Calculated properties

PdCo in No. 12, -1% isotropic strain within the (100) plane | MEAM (force field) | mean atomic volume: 12.8 Å3/atom
TiZrBa₂O₆ in No. 123, +1.5% isotropic strain within the (110) plane | PBE | hole effective mass (harmonic mean over directions): 1.324 m_0 | strain energy: 5.645 meV/atom | mean in-plane stress σ∥ (positive = tensile): 4.402 GPa
Fe₂KAs₂ in No. 139 | PBEsol | magnetic moment: 0.28 Bohr magnetons per atom
Pb2CoCdO4 in P4/mmm | r2SCAN (remark: doubtful: it includes the strain energy of another functional's geometry) | E_form: -0.91 eV/atom